We ran LAK on r2SCAN geometries on an O atom (bonded to 1 In, 1 Ga and 1 Zn; 3.69 Å from the defect) at an O vacancy (charge +2; the missing O was bonded to 3 In; nearest metals In at 2.4 Å, In at 2.6 Å, In at 2.9 Å, Zn at 3.1 Å and In at 4.0 Å) in low-density amorphous structure of InGaZnO4 at 4.75 grams per cubic centimetre (remark: such values missed their lab check; a learned potential made the glass) and found that its ¹⁷O quadrupolar coupling constant C_Q is 4.58 MHz.